## cyclo[C(CC)CCCHCHCH]* fragmentation to cyclo[CCCCHCHCH]* + C2* on the (101̄5) surface of ruthenium
rev-vdW-DF2 results
C-C distance in the transition state (breaking bond): 2.05 Å
magnitude of the transition state's imaginary frequency (rigid slab): 512 cm-1
net Bader charge on the adsorbate in the transition state: -1.70 e
zero-point correction to the forward barrier: -0.09 eV